Calculated properties

The manganese–vacancy pair (V_Nb–Mn_Nb) in bcc Nb (in the lowest form on its migration path) was studied in DFT (PBEsol), where its solute local moment equals 0.0 μB and its defect-induced change in total magnetic moment equals 0.0 μB.
Ag on Co's site next to a vacancy of Co in hcp Co (space group P63/mmc) (in the lowest form on its migration path) was studied in RPBE, where its solute local moment equals 0.0 μB and its defect-induced change in total magnetic moment equals -2.9 μB.